a-Si₃N₄ slab terminated by NH₂ (4.3 nm⁻²) and NH (4.3 nm⁻²), reaction [C6H4N3]* + MoO2Cl2 → Cl* + [C6H4N3]MoO2Cl at a full inhibitor layer of benzotriazole (bound by benzotriazole + NH2* → C6H4N3* + NH3; 3.4 per nm²), 1.16 nm² cell by r2SCAN+rVV10 (remark: not checked against measurements; an unconfirmed saddle; its edge-sharing tetrahedra may be unusually reactive; one patch of a glass that a learned potential made; the slab has a lower form) => transition-state level, with the zero of energy at the separated reactants 0.74 eV, ΔE‡ (from the adsorbed state) 1.55 eV
bare Ru(0001) surface, reaction Hf(NMe2)4 → C8H23HfN4* + H* (by C-H scission; Hf(NMe2)4 = tetrakis(dimethylamido)hafnium) at a full inhibitor layer of 1,2,4-triazole (bound by triazole → C2H3N3*; 3.8 per nm²), 1.57 nm² cell by r2SCAN+rVV10 (remark: not checked against measurements) => transition-state level, with the zero of energy at the separated reactants -0.61 eV, ΔE‡ (from the adsorbed state) 0.33 eV, TS energy on the inhibited surface relative to that on the uninhibited surface, each at its best site 2.96 eV, reaction energy to the adsorbed products, relative to the separated reactants -0.82 eV
amorphous MoO3 with 4.1 OH per nm² (a model of molybdenum's native oxide), reaction Ru(tmm)(CO)3 → Ru(tmm)(CO)2* + CO (Ru(tmm)(CO)3 = tricarbonyl(trimethylenemethane)ruthenium) at a full inhibitor layer of 3-hexyne (bound by hexyne + H* → C6H11*; 2.7 per nm²), 1.46 nm² cell by optB88-vdW//r2SCAN+rVV10 (remark: not checked against measurements; an unconfirmed saddle; one patch of a glass that a learned potential made) => transition-state level, with the zero of energy at the separated reactants 1.16 eV, ΔE‡ (from the adsorbed state) 1.87 eV, TS energy on the inhibited surface relative to that on the uninhibited surface, each at its best site 0.26 eV
bare Mo(110), reaction [C4H9O3P]H* + MoOCl4 → [C4H9O3P]MoOCl3* + HCl at a full inhibitor layer of butylphosphonic acid (bound by BuPO3H2 → PC4H10O3* + ½ H2; 5.9 per nm²), 1.54 nm² cell by optB88-vdW//r2SCAN+rVV10 (remark: not checked against measurements; from a constrained structure, not a true saddle; its electronic state is in doubt) => transition-state level, with the zero of energy at the separated reactants 3.36 eV